{"compound": "first transition state in the aqueous cleavage of the Ga-N bond of GaF2(H2O)-NHGa(OH)2(H2O) (a cluster model of GaN) by H2O2 (keeping its O-O bond)", "system": "3 further explicit waters, etchant at 1 mol/L, a path on which the metal first binds the new group; at this point: 2 Ga-O bonds form and H transfer", "method": "B3LYP-D4/C-PCM", "interatomic distance r(Ga-N) for the bond to the departing group [Å]": 1.967, "magnitude of the imaginary vibrational frequency [cm-1]": 73, "interatomic distance r(Ga-O) for the developing bond [Å]": 2.750, "entering group–reaction centre–leaving group angle [degrees]": 74}
{"compound": "first TS of the aqueous Ga(OH)F(H2O)-NHGa(OH)2(H2O) + HCl reaction (Ga-N bond breaking, cluster model of GaN)", "system": "3 further explicit waters, etchant at 1 mol/L, its parts already together, a path on which the metal first binds the new group; at this point: Ga-Cl forms", "method": "B3LYP-D4/C-PCM", "interatomic distance r(Ga-N) for the bond to the departing group [Å]": 1.950, "magnitude of the imaginary vibrational frequency [cm-1]": 51, "interatomic distance r(Ga-Cl) for the developing bond [Å]": 3.023, "entering group–reaction centre–leaving group angle [degrees]": 81}
{"compound": "intermediate in the aqueous cleavage of the Ga-N bond of GaF2(H2O)-NHGa(OH)2(H2O) (a cluster model of GaN) by HF with H3O⁺", "system": "3 further explicit waters, etchant at 1 mol/L, its parts already together, a path on which the metal first binds the new group; at this point: with the bond whole and a new group other than water on the metal", "method": "B3LYP-D4/C-PCM", "interatomic distance r(Ga-N) for the bond to the departing group [Å]": 1.972}